We ran r2SCAN meta-GGA on chalcopyrite AlAgS₂ and found that its elastic constant C11 is 91.8 GPa, its elastic constant C12 is 60.9 GPa, its elastic constant C13 is 61.2 GPa, its elastic constant C33 is 82.8 GPa, its elastic constant C44 is 24.5 GPa and its elastic constant C66 is 32.1 GPa.